DFT results

Crystal & Symmetry & System & Method & Remark & Result \\
\hline
hydroxylated monoclinic HfO2(001), with 7.6 bridging OH per nm², then modified (OH replaced by Br: 0.9 per nm²) & - & recoil ejection of HfBr from the surface, single-trajectory MD, 17.0 eV recoil of the whole HfBr group along the outward surface normal, 6 Hf-O bonds to the surface, Hf 2.44 Å below the highest atom, 1.06 nm² cell, 0 K, departing fragment including ligands taken along by the kicked atoms and excluding any that broke off & r2SCAN molecular dynamics & may be off, as the trajectory didn't conserve energy well & rise of the departing fragment at 14.8 fs 0.52 angstrom; rise of the departing fragment at 31.3 fs 1.04 angstrom; rise of the departing fragment at 47.8 fs 1.53 angstrom; rise of the departing fragment at 65.8 fs 2.00 angstrom; rise of the departing fragment at 88.3 fs 2.52 angstrom; rise of the departing fragment at 115.3 fs 3.01 angstrom \\
bare WC(0001), ending in W & - & ordered monolayer of the carboxylic acid C13H26O2 (R-COOH → RCOO* + ½ H2, R = dodecyl), grafting density 5.47 molecules/nm², 2 per simulation cell & BEEF-vdW on rev-vdW-DF2 geometries & not checked against measurements; a carboxylate has bent over, and binds through its carbon too & ΔE$_{rxn}$ per molecule (vs uncoated surface + gas, negative if favourable) -2.09 eV \\
amorphous indium gallium zinc oxide with an atomic ratio of In:Ga:Zn = 4:1:1 & - & O atom (bonded to 2 In, 1 Ga and 1 Zn; to 2 In and 1 Zn without the defect; 2.53 Å from the defect) at interstitial H (charge -1; as H on metal; nearest metals Zn at 1.6 Å, In at 1.9 Å, Ga at 2.8 Å, In at 2.9 Å and Ga at 3.0 Å) & LAK on r2SCAN geometries & such values missed their lab check; a learned potential made the glass; usually not the lowest form at this charge; includes a lasting rearrangement of the glass & ¹⁷O quadrupole coupling C_Q (eQV_zz/h) -1.77 MHz \\
interstitial H in amorphous In-Ga-Sn oxide (In:Ga:Sn = 1:1:1) & - & - & DD-PBE0 & a learned potential made the glass; leaves out levels buried in the valence band & σ of the occupied KS level of H over sites, charge -1 0.27 eV \\
elemental silicon & Fd-3m & interstitial Au at the perfect screw dislocation, Burgers vector 1/2⟨110⟩, line along ⟨110⟩, core structure: glide set, reconstructed with a double period, one defect per 15.4 Å of line & HSE06 on r2SCAN geometries & the same calculation in r2SCAN missed its lab check & defect–dislocation interaction energy, attraction counted as positive, Fermi energy 0.22 eV above the valence band edge 2.11 eV; defect–dislocation interaction energy, attraction counted as positive, Fermi energy 0.95 eV above the valence band edge 2.60 eV \\
wurtzite AlN(0001) film sandwiched between Ti-terminated TiN(111) electrodes under short-circuit conditions & - & 8 cation planes thick, rock-salt TiN strained to fit the film, abrupt single-domain model, with 1/3 N removed for each outermost cation at its top interface, polarized away from the top interface & TASK on r2SCAN+rVV10 geometries & not checked against measurements & electric field across the film thickness (negative when opposing the polarisation) 8.1 MV/cm \\
peracetic acid (PAA) oxidation of the Si–Si bond of the Si model cluster Si(OH)$_{3}$–Si(SiH$_{3}$)$_{3}$ in aqueous solution & - & 1 M etchant, +3 explicit H2O, multi-step oxidation & PBE0-D3(BJ)/SMD//B3LYP-D4 & this method missed its lab check & G$_{rel}$ of the reactant complex (RC) at 25 °C, with the infinitely separated reactants set to zero 9.2 kJ/mol; Gibbs energy of activation for TS1 measured from the separated reactants (Si-O formation and H transfer, 25 °C) 69.0 kJ/mol; ΔG for forming the first intermediate, an adduct, from the separate reactants at 25 °C 58.0 kJ/mol; ΔG of the second intermediate vs. separated reactants (adduct, 25 °C) 47.2 kJ/mol; third-transition-state Gibbs energy measured from the separated reactants, for formation of the Si-O bond, breaking of the Si-Si and O-O bonds and transfer of H, 25 °C 56.2 kJ/mol; G$_{rel}$ of the product complex (25 °C, reference: infinitely separated reactants) -483.0 kJ/mol \\
o-phase Hf$_{0.5}$Zr$_{0.5}$O$_{2}$ with W(001) top and bottom electrodes and 6.0 added O per nm² & - & O atom (bonded to 1 W at 2.00 Å and 2 Zr at 2.09 to 2.12 Å; 3.4 Å from the defect's centre; 2.1 Å into the orthorhombic Hf0.5Zr0.5O2 from the electrode's outer plane that the polarization points towards) at C on O's site (in the electrode's outer plane that the polarization points towards) in a stack & r2SCAN ΔSCF & atoms' shifts narrowly missed their lab check; one small model of the interface; the stack has a lower, rebuilt form; atoms move off their sites; the shift's zero is unsure by a few tenths of an eV & O 1s CLS referenced to the mean line 3 to 5.5 Å from the electrode in the orthorhombic Hf$_{0.5}$Zr$_{0.5}$O$_{2}$ without the defect 0.04 eV \\
clean (100) surface of MgO & - & W atom (in F5W; bonded to 5 F, and to 2 O of the surface) of the adsorbed product of the step WF6 → WF5* + F*, surface concentration Γ = 0.71 nm⁻² & r2SCAN ΔSCF on r2SCAN+rVV10 geometries & not checked against measurements; the product may have lower forms; less sure for a transition metal in a compound & initial-state part of BE(W 4f7/2) − BE(4f7/2 of W bonded to 6 F in WF$_{6}$ gas) -3.37 eV \\
Mn at the [1-210](20-21) STGB in hcp Ru (tilt axis [1-210], boundary plane (20-21)) & - & Γ = 1/0.72 atoms/nm² & RPBE & only its sign in r2SCAN was checked against measurements & Rice-Wang change in cleavage work per impurity atom (negative when embrittling), impurity at its minimum-energy site on either cleaved surface -0.28 eV \\
reaction Al(C$_{2}$H$_{5}$)$_{3}$I* → Al(C$_{2}$H$_{5}$)$_{2}$I* + C$_{2}$H$_{5}$* on Al-terminated D0₂₃-ZrAl$_{3}$(110) & - & - & rev-vdW-DF2 & an earlier saddle may be higher; a reactant or product has no intact minimum & stretched Al-C bond length in the TS geometry (bond breaking) 3.18 angstrom; magnitude of the imaginary vibrational wavenumber at the saddle point, slab kept rigid 30 cm-1; net Bader charge of the adsorbate at the transition state -0.82 e; zero-point energy contribution to the forward activation barrier 0.02 eV \\
the aqueous oxidation of the Si-C bond of Si(OSiH3)2(OH)-CH3 (a cluster model of a low-k organosilicate) by H2O2 & - & 3 further explicit waters, etchant at 1 mol/L, multistep oxidation & LC-ωPBE-D3(BJ)/SMD//B3LYP-D4 & this method missed its lab check & G$_{rel}$ of the reactant complex (RC) at 25 °C, with the infinitely separated reactants set to zero 27.6 kJ/mol; ΔG of the adduct intermediate with respect to the separate reactants at 25 °C 113.7 kJ/mol; ΔG of TS2 relative to the separated reactants (C–O formation, Si–C and O–O cleavage, H transfer, 25 °C) 199.8 kJ/mol; G$_{rel}$ of the product complex (25 °C, reference: infinitely separated reactants) -302.3 kJ/mol \\